Computed values

compound; space group; functional; color coordinate L*; redness (a*); CIE 1976 b* coordinate; chroma C*
Ba₅Cd₂Sb₅F; Cmcm; r2SCAN+rVV10; 69; 0.00; -5; 5
TiW; I4/mmm; DFT-r2SCAN; 76; 3; 0.00; 3
Sc₂Pt₉Ag; P4/mmm; DFT-r2SCAN; 84; -7; -2; 7
MgMnAu₂; P4/mmm; DFT-r2SCAN; 84; -3; 1; 3